## am-Ga2O3, O atom (neighbours Ga at 1.80 Å (which has 4 O), Ga at 1.84 Å (4 O), Ga at 2.10 Å (5 O); 2.5 Å from the defect) at an O vacancy (charge 0; the missing O was bonded to 4 Ga; nearest metals Ga at 1.2 Å, Ga at 1.7 Å, Ga at 2.2 Å, Ga at 2.5 Å and Ga at 3.5 Å), smeared by 1 eV, energy axis anchored to the peak position measured for ZnO
r²SCAN with half a core hole results
remark: not checked against measurements; a learned potential made the glass
O K-edge XAS peak cross-section (1st of 4 peaks): 1.04 Mb
O K-edge absorption cross section at the 2nd of 4 peaks: 0.89 Mb
peak absorption cross section σ_peak at the oxygen K edge (3rd peak out of 4): 0.63 Mb
O K-edge XAS peak cross-section (peak 4 of 4): 0.50 Mb

## amorphous InGaZnO_x (In/Ga/Zn molar ratio 2/1/3), O atom (neighbours Zn at 1.90 Å (which has 4 O), In at 2.08 Å (5 O), In at 2.15 Å (6 O), In at 2.28 Å (6 O)), quenched sample no. 3, free of defects, convolved with a 1 eV broadening function, energies calibrated on the observed peak of ZnO
LAK with a full core hole on r²SCAN geometries results
remark: not checked against measurements; a learned potential made the glass
O K-edge XAS peak cross-section (1st of 5 peaks): 0.94 Mb
O K-edge absorption cross section at the 2nd of 5 peaks: 0.83 Mb
peak absorption cross section σ_peak at the oxygen K edge (3rd peak out of 5): 0.60 Mb
O K-edge XAS peak cross-section (peak 4 of 5): 0.45 Mb
O K-edge XAS peak cross-section (peak 5 of 5): 0.46 Mb

## amorphous InGaZnO_x (In/Ga/Zn molar ratio 3/2/1), O atom (neighbours Ga at 1.85 Å (which has 4 O), In at 2.19 Å (6 O), In at 2.22 Å (4 O); 3.24 Å from the defect) at an O vacancy (charge 0; the missing O was bonded to 3 In and 1 Zn; nearest metals In at 1.9 Å, Zn at 1.9 Å, In at 2.1 Å, In at 3.2 Å and Zn at 3.5 Å), smeared by 1 eV, energy axis anchored to the peak position measured for ZnO
LAK with a full core hole on r²SCAN geometries results
remark: not checked against measurements; a learned potential made the glass; it may ionize in a larger cell
O K-edge XAS peak cross-section (1st of 3 peaks): 0.94 Mb
O K-edge absorption cross section at the 2nd of 3 peaks: 0.86 Mb
peak absorption cross section σ_peak at the oxygen K edge (3rd peak out of 3): 0.42 Mb

## amorphous In-Ga-Zn oxide (In:Ga:Zn = 1:4:1), O atom (neighbours Ga at 1.86 Å (which has 5 O), Ga at 1.89 Å (5 O), In at 2.11 Å (5 O)), defect-free, quenched sample 7, 1 eV broadening, energy scale calibrated to ZnO's measured peak
r²SCAN with a full core hole results
remark: not checked against measurements; a learned potential made the glass
O K-edge XAS peak cross-section (1st of 2 peaks): 1.21 Mb
O K-edge absorption cross section at the 2nd of 2 peaks: 0.70 Mb

## amorphous InGaZnO_x (In/Ga/Zn molar ratio 2/2/1), O atom (of a hydroxyl; neighbours Ga at 1.87 Å (which has 4 O), Ga at 2.05 Å (5 O); H at 0.997 Å; 1.0 Å from the defect) at interstitial H (charge +1; as a hydroxyl; nearest metals Ga at 2.2 Å, Ga at 2.5 Å, Ga at 2.7 Å, In at 2.8 Å and Ga at 3.3 Å), smeared by 1 eV, energy axis anchored to the peak position measured for ZnO
r²SCAN with a full core hole results
remark: not checked against measurements; a learned potential made the glass
O K-edge XAS peak cross-section (1st of 3 peaks): 1.04 Mb
O K-edge absorption cross section at the 2nd of 3 peaks: 1.25 Mb
peak absorption cross section σ_peak at the oxygen K edge (3rd peak out of 3): 0.85 Mb

## amorphous In-Ga-O with In:Ga = 1:1, O atom (neighbours Ga at 1.94 Å (which has 4 O), Ga at 1.95 Å (4 O), Ga at 2.17 Å (5 O), In at 2.25 Å (5 O)), quenched sample no. 8, free of defects, convolved with a 1 eV broadening function, energies calibrated on the observed peak of ZnO
LAK with a full core hole on r²SCAN geometries results
remark: not checked against measurements; a learned potential made the glass
O K-edge XAS peak cross-section (1st of 2 peaks): 1.56 Mb
O K-edge absorption cross section at the 2nd of 2 peaks: 0.81 Mb

## amorphous In-Zn-O with In:Zn = 1:2, O atom (neighbours Zn at 1.93 Å (which has 4 O), Zn at 1.94 Å (4 O), Zn at 2.01 Å (5 O), Zn at 2.46 Å (4 O)), quench 7, defect-free, rearranged to lower energy, 1 eV broadening, energies calibrated to expt. ZnO peak
r²SCAN with a full core hole results
remark: not checked against measurements; a learned potential made the glass
O K-edge XAS peak cross-section (1st of 2 peaks): 1.04 Mb
O K-edge absorption cross section at the 2nd of 2 peaks: 0.57 Mb

## amorphous In-Ga-O with In:Ga = 1:5, O atom (neighbours Ga at 1.85 Å (which has 4 O), Ga at 1.86 Å (4 O), In at 2.18 Å (6 O)), quenched sample no. 6, free of defects, convolved with a 1 eV broadening function, energies calibrated on the observed peak of ZnO
r²SCAN with half a core hole results
remark: not checked against measurements; a learned potential made the glass
O K-edge XAS peak cross-section (1st of 2 peaks): 1.09 Mb
O K-edge absorption cross section at the 2nd of 2 peaks: 0.44 Mb